DFT results

Y2O3(111) (bixbyite, hydroxylated, bridging OH: 3.1 nm⁻²), C atom (in C2H5O; bonded to 3 H and C) of reacted EtOH (split into C2H5O (on Y) and H (on O)), coverage 0.52 × 10¹⁴ cm⁻² / r2SCAN+rVV10 (remark: other products may be lower) / min. C-H bond distance: 1.09 Å / maximum bond distance r_max(C–H): 1.10 Å / length of the C–C bond: 1.53 Å / Δz above the uppermost heavy atom of the adsorbate-free surface: 1.4 Å
bare Mo(110), C atom (bonded to 3 H and C) of intact adsorbed BuPO3H2, coverage 0.65 per nm² / r2SCAN+rVV10 / min. C-H bond distance: 1.09 Å / maximum bond distance r_max(C–H): 1.10 Å / length of the C–C bond: 1.52 Å / Δz above the uppermost heavy atom of the adsorbate-free surface: 3.7 Å
bare β-Si3N4 (0001) surface, C atom (bonded to 3 H and N; C-N 1.50 Å) of intact adsorbed Ta(NMe2)5, coverage 0.67 × 10¹⁴ cm⁻² / r2SCAN+rVV10 (remark: the surface is metastable, as it has a lower form; at best metastable, as a reacted form is lower) / min. C-H bond distance: 1.07 Å / maximum bond distance r_max(C–H): 1.09 Å / Δz above the uppermost heavy atom of the adsorbate-free surface: 1.7 Å
clean TiN(100), C atom (in C2H5; bonded to 3 H and C) of the adsorbed product of the step AlEt3 → AlEt2* + Et*, coverage 0.86 × 10¹⁴ cm⁻² / r2SCAN+rVV10 (remark: the product may have lower forms) / min. C-H bond distance: 1.09 Å / maximum bond distance r_max(C–H): 1.11 Å / length of the C–C bond: 1.52 Å / Δz above the uppermost heavy atom of the adsorbate-free surface: 2.8 Å
Ru(0001) with 1 ML of H in fcc sites, C atom (in C12H31MoN4, which has no bond to the surface; bonded to 3 H and N; C-N 1.45 Å) of reacted Mo(NtBu)2(NMe2)2 (turned into C12H31MoN4 (with H from the slab, with no bond to the surface)), coverage 0.63 × 10¹⁴ cm⁻² / r2SCAN+rVV10 (remark: other products may be lower) / min. C-H bond distance: 1.09 Å / maximum bond distance r_max(C–H): 1.10 Å / Δz above the uppermost heavy atom of the adsorbate-free surface: 3.7 Å
clean NiSi(010) (Pnma setting, b the shortest axis), C atom (bonded to 2 H, N and C; one of 4 alike) of intact adsorbed Hf(NEtMe)4, coverage 0.44 × 10¹⁴ cm⁻² / r2SCAN+rVV10 (remark: the thin slab distorts; the surface is metastable, as it has a lower form) / min. C-H bond distance: 1.08 Å / maximum bond distance r_max(C–H): 1.10 Å / bond length d(C-N): 1.46 Å / length of the C–C bond: 1.53 Å / Δz above the uppermost heavy atom of the adsorbate-free surface: 5.3 Å
bare C54-TiSi2(001), C atom (in C3H9Si; bonded to 3 H and Si, and to Ti of the surface) of reacted SiMe3(OMe) (split into C3H9Si (on Si and Ti) and CH3O (on Ti)), coverage 0.64 per nm² / r2SCAN+rVV10 (remark: the thin slab distorts; the surface is metastable, as it has a lower form; other products may be lower) / min. C-H bond distance: 1.09 Å / maximum bond distance r_max(C–H): 1.11 Å / bond length d(C-Si): 1.93 Å / distance from adsorbate C to the bonded surface Ti atom: 2.59 Å / Δz above the uppermost heavy atom of the adsorbate-free surface: 2.6 Å
hydroxylated monoclinic ZrO2(-111), with 4.5 bridging OH per nm², C atom (in C6H16HfN2; bonded to 3 H and N; one of 2 alike) of the adsorbed product of the step O-H* + O-Hf(NEtMe)3* → (O)2Hf(NEtMe)2* + HNEtMe (earlier: Hf(NEtMe)4 binds at O-H and loses NEtMe as HNEtMe), coverage 0.75 per nm² / r2SCAN+rVV10 (remark: the product may have lower forms) / min. C-H bond distance: 1.09 Å / maximum bond distance r_max(C–H): 1.10 Å / bond length d(C-N): 1.46 Å / Δz above the uppermost heavy atom of the adsorbate-free surface: 2.5 Å